DFT results

Task: estimate the G0W0@r2SCAN (with r2SCAN's spin-orbit coupling added) result for ZnTeO4 (P2/c).
Answer: calculated least direct gap by G0W0 with spin-orbit coupling 3.51 eV and calculated excess of the least direct gap over the band gap by G0W0 with spin-orbit coupling 0.34 eV